Simulation summary

Within PBEsol, CdZn2S2Se (No. 119) is found to have a lowest optical phonon at the zone centre (negative if imaginary) of 59.32 cm⁻¹, a mean lattice thermal conductivity at 300 K of 12.35 W/(m K), a lattice thermal conductivity across the c axis at 300 K of 13.27 W/(m K) and a mean lattice thermal conductivity at 300 K with a single isotope of each element of 12.88 W/(m K).
Mg2HgZnTe4 (R3m) was studied in PET-MAD-S 1.6 (machine-learned potential), where its lowest optical phonon at the zone centre (negative if imaginary) equals 21.40 cm⁻¹, its mean lattice thermal conductivity at 300 K equals 2.808 W/(m K), its lattice thermal conductivity across the c axis at 300 K equals 3.614 W/(m K), its lattice thermal conductivity along the c axis at 300 K equals 1.197 W/(m K) and its mean lattice thermal conductivity at 300 K with a single isotope of each element equals 2.880 W/(m K).
CsInS2 (No. 166) was studied in AM05, where its lowest optical phonon at the zone centre (negative if imaginary) equals 58.04 cm⁻¹.
BaMgAlSn2 (I-4m2) (+2.25% shear strain between [001] and [100]) was studied in HSE06, where its lowest optical phonon at the zone centre (negative if imaginary) equals 41.08 cm⁻¹.
Within PBEsol, rock-salt BaTe (Fm-3m) (+0.75% biaxial strain in the (001) plane) is found to have a lowest optical phonon at the zone centre (negative if imaginary) of 90.55 cm⁻¹, a mean lattice thermal conductivity at 300 K of 7.177 W/(m K), a lattice thermal conductivity across the c axis at 300 K of 6.876 W/(m K), a lattice thermal conductivity along the c axis at 300 K of 7.780 W/(m K) and a mean lattice thermal conductivity at 300 K with a single isotope of each element of 7.368 W/(m K).
Within MACE-MPA-0 (machine-learned potential), Cs2ZnF5 (No. 123) (+2% biaxial strain in the (001) plane) is found to have a lowest optical phonon at the zone centre (negative if imaginary) of -64.01 cm⁻¹.
Within rVV10, LiSeO3F (No. 12) is found to have a lowest optical phonon at the zone centre (negative if imaginary) of 32.16 cm⁻¹.
yttrium vanadate (No. 141) was studied in MACE-MPA-0+D3(BJ) (machine-learned potential), where its lowest optical phonon at the zone centre (negative if imaginary) equals 101.9 cm⁻¹.
Cs4BeBi2 (No. 166) was studied in PBEsol, where its lowest optical phonon at the zone centre (negative if imaginary) equals 20.22 cm⁻¹.
palmierite-type Ba3Nb2O8 (No. 166) was studied in HSE06, where its lowest optical phonon at the zone centre (negative if imaginary) equals -57.50 cm⁻¹.
Within r2SCAN, AlB2-type BaGa2 is found to have a lowest optical phonon at the zone centre (negative if imaginary) of 80.27 cm⁻¹.
TaCuAl (Imma) was studied in EAM (force field) (remark: doubtful: it relaxed to a cell whose proportions differ from the given one's by over 8%), where its lowest optical phonon at the zone centre (negative if imaginary) equals -51.65 cm⁻¹.
Pb2CdSnTe4 (P4mm) (-2.4% biaxial strain in the (110) plane, other dimensions held) was studied in PBEsol, where its lowest optical phonon at the zone centre (negative if imaginary) equals -30.28 cm⁻¹.
Within HISS, VNi2Ag (No. 123) is found to have a lowest optical phonon at the zone centre (negative if imaginary) of 97.41 cm⁻¹.
BaZnGa2Ge (I-4m2) was studied in PBEsol, where its lowest optical phonon at the zone centre (negative if imaginary) equals 35.01 cm⁻¹, its resistivity from phonons at 300 K (in the basal plane) equals 31.31 μΩ cm, its resistivity from phonons at 300 K (along c) equals 66.32 μΩ cm, its electron-phonon coupling constant λ equals 0.541 and its electrons' mean free path at 300 K equals 5.818 nm.
Within r2SCAN, CsNa2LaI6 (R3) is found to have a lowest optical phonon at the zone centre (negative if imaginary) of 25.65 cm⁻¹, a mean electronic relative permittivity of 3.229, a long-wavelength refractive index (mean over directions) of 1.797 and a birefringence (extraordinary less ordinary index) of -0.003.
Within r2SCAN, Sr2CdBiSb (No. 36) is found to have a lowest optical phonon at the zone centre (negative if imaginary) of 44.51 cm⁻¹.
Within PBEsol, Ti2IrAg (P4/mmm) (on the lattice of Sc2IrAg) is found to have a lowest optical phonon at the zone centre (negative if imaginary) of -65.76 cm⁻¹.
Within PET-OMat-S (machine-learned potential), RbBaAgVSe4 (No. 82) is found to have a lowest optical phonon at the zone centre (negative if imaginary) of 26.93 cm⁻¹.
Mg3NBi (No. 221) (at 10 GPa) was studied in r2SCAN, where its lowest optical phonon at the zone centre (negative if imaginary) equals 169.2 cm⁻¹, its mean lattice thermal conductivity at 300 K equals 10.98 W/(m K) and its mean lattice thermal conductivity at 300 K with a single isotope of each element equals 11.33 W/(m K).
Within r2SCAN, CaYLiS3 (C2/m) is found to have a lowest optical phonon at the zone centre (negative if imaginary) of 89.56 cm⁻¹, a mean electronic relative permittivity of 5.240 and a long-wavelength refractive index (mean over directions) of 2.289.
Within r2SCAN, chromium ditelluride (No. 205) (remark: doubtful) is found to have a lowest optical phonon at the zone centre (negative if imaginary) of 35.33 cm⁻¹.
Within PET-OMat-S+D3(BJ) (machine-learned potential), Sc2SbAsO6 (R3m) (-0.8% biaxial strain in the (10-10) plane) is found to have a lowest optical phonon at the zone centre (negative if imaginary) of 24.20 cm⁻¹.
Ti2Bi (No. 139) (+1% biaxial strain in the (100) plane) was studied in PET-OMat-S (machine-learned potential), where its lowest optical phonon at the zone centre (negative if imaginary) equals 66.03 cm⁻¹.